NiAl₂ (space group #58), at the lattice parameters of NiSi₂ by r2SCAN+rVV10 → density of states within about 0.4 eV of the Fermi level 0.457 states/eV per atom